First-principles data

According to RPBE, a single Ru adatom on a single pseudomorphic layer of Co on Cu(100) (remark: not checked against measurements; the adatom is metastable, as it's lower once it enters or rearranges the surface; the added element's arrangement is assumed) has a hopping diffusion barrier in the easiest direction of 0.715 eV and a barrier for exchange with a surface atom of 0.448 eV.